Calculated properties

Compound  System  Theory  Remark  Vacuum level at the polarization's positive face minus that at its negative face [eV]
freestanding (001)-oriented Hf0.5Zr0.5O2 thin film 6 cation layers thick, cut from the ferroelectric orthorhombic Pca2_1 phase  slab with 1 HF taken up per side in a 26 Å² cell, c as the polar axis, Hf planes alternating with Zr planes, positive/negative faces defined as cut  PBEsol on r²SCAN+rVV10 geometries  not checked against measurements; the film left that phase as it relaxed, and what it became depends on the search; sensitive to the arrangement of H  -0.34